DFT results

Formula & Case & Functional & Remark & Result \\
\hline
polar orthorhombic (Pca21) HfO2 with La on 6.25% of the cation sites and compensating vacancies on 1.56% of the O sites & (001) film at -2% biaxial strain, one quasi-random Hf30La2O63 cell, uniform polarization reversal with the polar and spacer layers swapping roles & DFT (LDA) & not checked against measurements & polarisation switching barrier 68.5 meV per formula unit; relative energy of the reversed state (initial state = 0, dopants not redistributed) 41.7 meV per formula unit; P_s along c (ΔP/2) 56.4 μC/cm² \\
N-doped Pca2₁ HfO2 with N substituting on 3.12% of the anion sublattice and compensating O vacancies on 1.56% of O sites & (001)-oriented film under 0% in-plane biaxial strain, Hf32O61N2 cell, homogeneous switching through the tetragonal structure & DFT-r2SCAN & not checked against measurements & polarisation switching barrier 75.6 meV per formula unit; relative energy of the reversed state (initial state = 0, dopants not redistributed) 13.9 meV per formula unit; P_s along c (ΔP/2) 48.5 μC/cm² \\
Gd-substituted polar orthorhombic ZrO2 with Gd on 12.5% of cation sites and 3.12% of the O sites vacant to compensate it & (001) film with ε_xx = ε_yy = +2% in the film plane, one Zr28Gd4O62 SQS supercell, homogeneous reversal, former spacer layers carrying the polarization afterwards and former polar layers acting as spacers & r2SCAN+rVV10 & not checked against measurements; a more distorted form of the stress-free polar phase is lower & polarisation switching barrier 19.1 meV per formula unit; relative energy of the reversed state (initial state = 0, dopants not redistributed) 16.8 meV per formula unit; P_s along c (ΔP/2) 37.3 μC/cm² \\
Be-doped wurtzite ZnO with Be on 25% of cation sites & (0001) film, 0% biaxial strain, one Zn36Be12O48 SQS, lowest-barrier unconstrained switching path found, 48 f.u. & DFT-r2SCAN & not checked against measurements & polarisation switching barrier 46.4 meV per formula unit \\
Mg and Ge co-doped wurtzite AlN (16.7% and 16.7% of cation sites, respectively) & zero stress, single Al32Mg8Ge8N48 SQS, lowest-energy unconstrained switching path found, 48 f.u. reversed & DFT-PBEsol & not checked against measurements & polarisation switching barrier 79.3 meV per formula unit \\
polar orthorhombic (Pca21) Hf0.5Zr0.5O2 with N on 1.56% of the anion sites and F on 1.56% of the anion sites & stress-free, one quasi-random Hf16Zr16O62NF cell, uniform polarization reversal through the tetragonal structure & DFT (LDA) & not checked against measurements & polarisation switching barrier 57.0 meV per formula unit; relative energy of the reversed state (initial state = 0, dopants not redistributed) 2.3 meV per formula unit; P_s along c (ΔP/2) 54.9 μC/cm² \\
Y-substituted polar orthorhombic Hf0.5Zr0.5O2 with Y on 12.5% of cation sites and 3.12% of the O sites vacant to compensate it & (111) film, +2% biaxial strain, one Hf14Zr14Y4O62 SQS, lowest-barrier unconstrained switching path found, 32 f.u. & r2SCAN+rVV10 & not checked against measurements; the polar phase is strongly distorted & polarisation switching barrier 48.2 meV per formula unit \\
Ga and La co-doped wurtzite AlN (4.17% and 4.17% of cation sites, respectively) & stress-free, single Al44Ga2La2N48 special quasirandom structure, collective polarization reversal through the hexagonal-BN-like intermediate & r2SCAN+rVV10 & not checked against measurements & polarisation switching barrier 276.6 meV per formula unit; relative energy of the reversed state (initial state = 0, dopants not redistributed) 1.0 meV per formula unit; P_s along c (ΔP/2) 131.4 μC/cm² \\